DFT results

formula; case; theory; remark; lattice contribution to the thermal conductivity at 200 K [W/(m·K)]; lattice contribution to the thermal conductivity at 400 K [W/(m·K)]; lattice contribution to the thermal conductivity at 600 K [W/(m·K)]
AlN (aluminium nitride); carbon-for-aluminum substitution (CAl), q = -1, C relaxed off-site, no electron–phonon scattering, defect density 1e20 cm⁻³, isotropic average; r²SCAN + T-matrix and Boltzmann transport; "this method missed its lab check on dopants that give free carriers; the defect's scattering is probably a little low"; 291; 135; 92.1